* Cd5HgTe6 (P31m): vdW-DF-cx (remark: doubtful: it includes the strain energy of another functional's geometry) E_form -0.3 eV/atom
* orthorhombic LaFe2PN (Cmcm): MACE-MPA-0 (machine-learned potential) E_form -0.9 eV/atom
* orthorhombic Mo3ReSe8 (Imm2), As_Se (site 4 of 4), substitution level 1/16: DFT (LDA) near-Fermi-level density of states (DOS, window half-width ≈ 0.4 eV) 0.221 states/eV per atom
* tetragonal cadmium diarsenide (I4122), Bi_As, substitution level 1/16: DFT-HSE06 (remark: doubtful: it includes the strain energy of another functional's geometry) substitution energy E_sub 0.5 eV